Q: What does ωB97M-V//ωB97X-D3(BJ) give for the gas-phase dissociation SiMeEt⁻ → SiMe⁻ + C2H5 (remark: not checked against measurements)?
A: The energy of dissociation at 0 K is 2.71 eV.

Q: What does ωB97M-V//ωB97X-D3(BJ) give for CrO₂Cl⁺ → CrO₂⁺ + Cl (gas phase) (remark: not checked against measurements; the double hybrid and the other functionals disagree; unsure, as CCSD(T) disagrees)?
A: The energy of dissociation at 0 K is 2.52 eV.